a-HfO2 with an OH site density of 6.7 sites/nm², reaction Si(nPr)Cl3 → Si(nPr)Cl2* + Cl* (Si(nPr)Cl3 = trichloro(propyl)silane), 1.19 nm² cell, gas at 10 Pa by transition-state theory on HSE06-D3(BJ)//r²SCAN+rVV10 (remark: r2SCAN+rVV10 missed its lab check on sticking probabilities; a lower path may exist; includes a rearrangement of the surface; one patch of a glass that a learned potential made; other bonds change too; with estimated vibrations) => log10 of the rate constant of the reaction from the adsorbed state in s⁻¹ (250 °C) 8.0
amorphous SiO2 with 4.1 OH per nm², reaction O-[C10H23Si]* + Hf(NMe2)4 → O-Hf(NMe2)3* + [C10H23Si]NMe2 (Hf(NMe2)4 = tetrakis(dimethylamido)hafnium) at a full inhibitor layer of (dimethylamino)dimethyl(octyl)silane (bound by SiMe2(nOct)(NMe2) + H* → SiC10H23* + C2H7N; 2.8 per nm²), 1.45 nm² cell, gas at 10 Pa by transition-state theory on HSE06-D3(BJ)//r²SCAN+rVV10 (remark: not checked against measurements; one patch of a glass that a learned potential made; the slab has a lower form; with estimated vibrations) => log10 of the rate constant of the reaction from the adsorbed state in s⁻¹ (250 °C) -20.3
clean Ru(10-10), reaction [C6H5N]H* + MoO2Cl2 → [C6H5N]MoOCl2(OH)* at a full inhibitor layer of aniline (bound by aniline → C6H6N* + ½ H2; 3.3 per nm²), 0.92 nm² cell, gas at 10 Pa by transition-state theory on optB88-vdW//r²SCAN+rVV10 (remark: not checked against measurements; an unconfirmed saddle; its electronic state is in doubt; r2SCAN+rVV10's magnetism here may be an artefact; with estimated vibrations) => log10 of the rate constant of the reaction from the adsorbed state in s⁻¹ (400 °C) 2.6
amorphous Si3N4 surface with 4.3 F atoms and 4.3 NH groups per nm², reaction F* + Hf(NEtMe)4 → NEtMe* + HfF(NEtMe)3 (Hf(NEtMe)4 = tetrakis(ethylmethylamido)hafnium), 1.16 nm² cell, gas at 10 Pa by transition-state theory on ωB97M-V//r²SCAN+rVV10 (remark: r2SCAN+rVV10 missed its lab check on sticking probabilities; crowded by its periodic images; its edge-sharing tetrahedra may be unusually reactive; one patch of a glass that a learned potential made; the slab has a lower form; with estimated vibrations) => log10 of the rate constant of the reaction from the adsorbed state in s⁻¹ (250 °C) 3.3
amorphous MoO3 with 4.1 OH per nm² (a model of molybdenum's native oxide), reaction [C4H9S]* + Ru(tmm)(CO)3 → [C4H9S]Ru(tmm)(CO)2* + CO (Ru(tmm)(CO)3 = tricarbonyl(trimethylenemethane)ruthenium) at a full inhibitor layer of butanethiol (bound by BuSH + OH* → C4H9S* + H2O; 4.1 per nm²), less one molecule per cell,, 1.46 nm² cell, gas at 10 Pa by transition-state theory on HSE06-D3(BJ)//r²SCAN+rVV10 (remark: not checked against measurements; from a constrained structure, not a true saddle; one patch of a glass that a learned potential made; with estimated vibrations) => log10 of the rate constant of the reaction from the adsorbed state in s⁻¹ (250 °C) -5.1
Mo(110) with a (2×1) array of threefold-coordinated O adatoms at a coverage of 0.5 ML, reaction MoO2Cl2 → MoO2Cl* + Cl* at a full inhibitor layer of butanethiol (bound by BuSH → C4H9S* + ½ H2; 5.0 per nm²), 1.82 nm² cell, gas at 10 Pa by transition-state theory on rev-vdW-DF2//r²SCAN+rVV10 (remark: not checked against measurements; from a constrained structure, not a true saddle; the inhibitors move aside, over an unknown barrier; the top may be a constrained point on the way into the layer; with estimated vibrations) => log10 of the rate constant of the reaction from the adsorbed state in s⁻¹ (400 °C) 3.4
a-Al2O3 with an OH site density of 7.2 sites/nm², reaction O-[C4H12NSi]* + MoO2(acac)2 → O-MoO(acac)2(O[C4H12NSi])* (MoO2(acac)2 = bis(acetylacetonato)dioxomolybdenum) at a full inhibitor layer of bis(dimethylamino)dimethylsilane (bound by SiMe2(NMe2)2 + H* → SiC4H12N* + C2H7N; 1.8 per nm²), 1.11 nm² cell, gas at 10 Pa by transition-state theory on rev-vdW-DF2//r²SCAN+rVV10 (remark: not checked against measurements; crowded by its periodic images; one patch of a glass that a learned potential made; the slab has a lower form; with estimated vibrations) => log10 of the rate constant of the reaction from the adsorbed state in s⁻¹ (250 °C) -14.8
Si0.5Ge0.5(100) with Si–Ge dimers each carrying OH on the Si and H on the Ge, the OH alternating sides along the row, reaction O-[C3H9Si]* + Hf(NMe2)4 → O-Hf(NMe2)3* + [C3H9Si]NMe2 (Hf(NMe2)4 = tetrakis(dimethylamido)hafnium) at a full inhibitor layer of (dimethylamino)trimethylsilane (bound by SiMe3(NMe2) + H* → SiC3H9* + C2H7N; 3.3 per nm²), less one molecule per cell,, 1.22 nm² cell, gas at 10 Pa by transition-state theory on ωB97M-V//r²SCAN+rVV10 (remark: not checked against measurements; from a constrained structure, not a true saddle; one random arrangement of the alloy; with estimated vibrations) => log10 of the rate constant of the reaction from the adsorbed state in s⁻¹ (250 °C) -13.4
wurtzite CoO(0001) with 5.7 bridging OH per nm² (a model of cobalt's native oxide), reaction [C4H9O3P]* + HfCl4 → Cl* + [C4H9O3P]HfCl3* at a full inhibitor layer of butylphosphonic acid (bound by BuPO3H2 → PC4H10O3* + H*; 2.8 per nm²), less one molecule per cell,, 1.40 nm² cell, gas at 10 Pa by transition-state theory on rev-vdW-DF2//r²SCAN+rVV10 (remark: not checked against measurements; from a constrained structure, not a true saddle; this method nearly closes the oxide's gap; with estimated vibrations) => log10 of the rate constant of the reaction from the adsorbed state in s⁻¹ (250 °C) 2.2
(OH + H)/Si(100)-(2×1) (1 OH and 1 H per dimer, all OH on the same side of the row), reaction Si-H* + MoCl5 → Si-MoCl4* + HCl, 1.18 nm² cell, gas at 10 Pa by transition-state theory on rev-vdW-DF2//r²SCAN+rVV10 (remark: this method missed its lab check on sticking probabilities; a lower path may exist; a lower, reacted state exists; includes a surface proton's move; with estimated vibrations) => log10 of the rate constant of the reaction from the adsorbed state in s⁻¹ (250 °C) 0.6
bare TiN(100) slab, reaction [C6H13BO2]* + Ru(tmm)(CO)3 → [C6H13BO2]Ru(tmm)(CO)2* + CO (Ru(tmm)(CO)3 = tricarbonyl(trimethylenemethane)ruthenium) at a full inhibitor layer of pinacolborane (bound by HBpin → HBpin*; 2.2 per nm²), 1.78 nm² cell, gas at 10 Pa by transition-state theory on rev-vdW-DF2//r²SCAN+rVV10 (remark: not checked against measurements; a structure isn't fully relaxed; from a constrained structure, not a true saddle; other bonds change too; with estimated vibrations) => log10 of the rate constant of the reaction from the adsorbed state in s⁻¹ (250 °C) -26.1
bare W(110), reaction Mo(NtBu)2(NMe2)2 → Mo(NtBu)(NMe2)2* + NtBu* (Mo(NtBu)2(NMe2)2 = bis(tert-butylimido)bis(dimethylamido)molybdenum) at a full inhibitor layer of butanethiol (bound by BuSH → C4H9S* + ½ H2; 6.1 per nm²), 1.48 nm² cell, gas at 10 Pa by transition-state theory on optB88-vdW//r²SCAN+rVV10 (remark: not checked against measurements; a surface atom is drawn up, over an unknown barrier; from a constrained structure, not a true saddle; the top may be a constrained point on the way into the layer; with estimated vibrations) => log10 of the rate constant of the reaction from the adsorbed state in s⁻¹ (250 °C) -78.4
clean Cu(111), reaction [C6H6N]* + CoCp(CO)2 → C5H5* + [C6H6N]Co(CO)2 (CoCp(CO)2 = dicarbonyl(cyclopentadienyl)cobalt) at a full inhibitor layer of aniline (bound by aniline → C6H6N* + ½ H2; 5.4 per nm²), 1.48 nm² cell, gas at 10 Pa by transition-state theory on rev-vdW-DF2//r²SCAN+rVV10 (remark: not checked against measurements; from a constrained structure, not a true saddle; the top may be a constrained point on the way into the layer; with estimated vibrations) => log10 of the rate constant of the reaction from the adsorbed state in s⁻¹ (250 °C) -57.0
bare NiAl(110) slab, reaction Hf(NMe2)4 → Hf(NMe2)3* + NMe2* (Hf(NMe2)4 = tetrakis(dimethylamido)hafnium) at a full inhibitor layer of butanethiol (bound by BuSH → C4H9S* + ½ H2; 6.5 per nm²), 0.92 nm² cell, gas at 10 Pa by transition-state theory on rev-vdW-DF2//r²SCAN+rVV10 (remark: not checked against measurements; a surface atom is drawn up, over an unknown barrier; an inhibitor lifts off the surface, over an unknown barrier; an unconfirmed saddle; crowded by its periodic images; includes a rearrangement of the surface; with estimated vibrations) => log10 of the rate constant of the reaction from the adsorbed state in s⁻¹ (250 °C) -10.7
OH-terminated a-WO3 (4.1 OH/nm²) as a model for tungsten native oxide, reaction C5H13O2Si* + H2 → C5H14O2Si + H* at a full inhibitor layer of trimethoxy(propyl)silane (bound by Si(nPr)(OMe)3 + H* → SiC5H13O2* + CH4O; 2.0 per nm²), 1.46 nm² cell, gas at 10 Pa by transition-state theory on optB88-vdW//r²SCAN+rVV10 (remark: r2SCAN+rVV10 missed its lab check on layers' densities and losses; one patch of a glass that a learned potential made; the saddle covers only part of the step; with estimated vibrations) => log10 of the rate constant of the reaction from the adsorbed state in s⁻¹ (250 °C) -14.2